Simulation summary

compound, symmetry, system, functional, remark, result
HfZrTi2Se8, C2/m, "sheet, 2 layers", r2SCAN+rVV10, -, electron affinity 5.5 eV
Pt-In compound Pt₂In₃, P-3m1, -, DFT-LDA, -, N(E) within ~0.4 eV of EF 0.239 states/eV per atom
mercury chromium fluoride HgCrF₆, R-3, "neutral Cr-site vacancy, 32-site supercell", B1WC, -, calculated HOMO-LUMO gap 0.000 eV; net spin magnetization integrated over the cell 2 Bohr magnetons; largest local spin magnetic moment μ_spin 1.018 Bohr magnetons
barium lanthanum niobium oxide Ba₂LaNbO₆, R-3, "neutral Nb on the Ba site, 30-site supercell", r2SCAN meta-GGA, -, mean outward NN displacement Δr around the defect -0.252 Å; maximum displacement of a host atom from its unrelaxed position 0.801 Å
Ti-Sn compound TiSn₂, Fddd, "neutral Sn-site vacancy (4-fold site), 36-site supercell", N12, -, N(E) within ~0.4 eV of EF 0.827 states/eV per atom
scandium gallium oxide ScGaO₃, C2/c, "(001) facet, 5.3 Å slab", MACE-MPA-0 (machine-learned potential), -, surface energy γ 1.2 J m⁻²
zirconium nickel silicide ZrNiSi, P4/nmm, "Ni-site Al, 1 out of 8", r2SCAN meta-GGA, -, lattice constant a 3.767 Å; c lattice constant 6.453 Å; average bond length at the dopant site (12 nearest neighbors) 2.667 Å; ΔV/V (per-atom volumes) 1.191 %
quadruple perovskite LaFe₄Cu₃O₁₂, -, "neutral La on the Cu site, 40-site supercell", r2SCAN meta-GGA, doubtful, N(E) within ~0.4 eV of EF 0.228 states/eV per atom; spin polarization near EF 23.87 %; net spin magnetization integrated over the cell 29.51 Bohr magnetons; largest local spin magnetic moment μ_spin 3.487 Bohr magnetons
Mg₃S₂Se, Immm, "(010) facet, 7.9 Å slab", DFT (PBEsol), -, calculated Eg (direct) 2.360 eV
PtNi₃GeSi₃, R3, "Pt-site Pd, 1 out of 4", r2SCAN meta-GGA, -, N(E) within ~0.4 eV of EF 0.370 states/eV per atom
SiSb₂Te₄, R-3m, "2D sheet, 2-layer", DFT-LDA, -, IP 4.7 eV
Ti4InGa, C2/m, "(100) surface, 13.5 Å film", mTASK, -, workfunction 2.8 eV
cobalt arsenic sulfide (CoAsS), Pmn2₁, "neutral As on the Co site, 24-site supercell", vdW-DF-cx, -, N(E) within ~0.4 eV of EF 0.318 states/eV per atom
Zr₄C₂SbS, P-6m2, "neutral S-site vacancy, 32-atom supercell, elemental reference states", mBEEF, doubtful: it includes the strain energy of another functional's geometry, ΔEf 4.2 eV
In₆PAs₃Sb₂, P-4m2, "neutral P interstitial, 24-atom supercell, elemental reference states", MS1, doubtful: it includes the strain energy of another functional's geometry, ΔEf 2.3 eV
NaLiCuF6, P312, -, r2SCAN+D3(BJ)-ATM, doubtful: it includes the strain energy of another functional's geometry, formation energy per atom -2.1 eV/atom
Mn-Fe-Ni compound Mn₂Fe₂Ni₃, Imm2, -, DFT (PBEsol), doubtful, total magnetic moment per atom 0.2 μB/atom
Pt₅PdGe₂Si, Amm2, -, DFT (PBEsol), -, Hill-averaged shear modulus GH 49.94 GPa; Young's modulus E in the Hill approximation 139.2 GPa; isotropic Poisson ratio (VRH) 0.394; longitudinal wave velocity of the polycrystalline aggregate 4.268 km s⁻¹; vt (polycrystal) 1.788 km s⁻¹; Debye temperature from elastic constants 245.1 K
ordered TaW₀.₅Mo₀.₅, P4mm, "(110) facet, 9.0 Å slab", v2-sregTM, -, N(E) within ~0.2 eV of EF 0.909 states/eV per atom
ordered Mg₀.₅Zn₀.₅Te, Pna2₁, "(010) facet, 8.9 Å slab", PBEsol+D3(BJ), -, IP 5.6 eV
GeAs2, -, "neutral Ge-on-As antisite (site 4 of 4) in a sheet, 48-atom cell", r2SCAN meta-GGA, -, net spin magnetization integrated over the cell 1 Bohr magnetons; largest local spin magnetic moment μ_spin 0.261 Bohr magnetons
Eu₃B₂O₆, R-3c, "B-site Si, 1 out of 8", HSE06 hybrid DFT, -, calculated widest gap in the density of states around EF 2.237 eV; calculated HOMO-LUMO gap 0.136 eV; net spin magnetization integrated over the cell 83 Bohr magnetons; largest local spin magnetic moment μ_spin 6.818 Bohr magnetons
MgMnC₂O₆, R-3, "O-site F, 1 out of 18", B3LYP, -, calculated widest gap in the density of states around EF 3.861 eV; calculated HOMO-LUMO gap 3.861 eV; net spin magnetization integrated over the cell 14 Bohr magnetons; largest local spin magnetic moment μ_spin 4.597 Bohr magnetons
Ba4Ti4P7N, I-42m, -, r2SCAN meta-GGA, -, formation energy per atom -1.2 eV/atom
Ta-Pd compound Ta₅Pd, P4/mmm, "(101) facet, 12.4 Å slab", HISS+SOC, doubtful: it includes the strain energy of another functional's geometry, surface energy γ 2.8 J m⁻²
Ti3AlC, C2/m, "Sb substituting for Ti, 1 in 21", DFT (PBEsol), -, N(E) within ~0.4 eV of EF 0.710 states/eV per atom
tetragonal zircon bismuth orthovanadate, -, "Bi-site Mg, 1 out of 6", HSE06 hybrid DFT, -, calculated widest gap in the density of states around EF 3.216 eV; calculated HOMO-LUMO gap 0.000 eV
Ti-V-Cr compound TiV₄Cr, C2/m, "(010) facet, 8.3 Å slab", r2SCAN meta-GGA, -, mean nearest-neighbour distance 2.415 Å; slab thickness between the outermost nuclei 6.237 Å; shortest interatomic contact 2.355 Å
K2AuI5, C2/m, -, HSE06 hybrid DFT, -, nearest-neighbor distance averaged over I atoms 2.827 Å
magnesium cadmium tin oxide Mg₃CdSn₂O₈, Pm, -, DFT (PBEsol), -, average electron effective mass 0.27 m0
tungsten molybdenum germanide WMo₂Ge₆, Immm, "(010) facet, 12.3 Å slab", r2SCAN meta-GGA, -, calculated bandgap 0.0 eV
antiperovskite Co₃CuN, -, "neutral Cu-site vacancy, 35-atom supercell, elemental reference states", MACE-MPA-0 (machine-learned potential), -, ΔEf 1.2 eV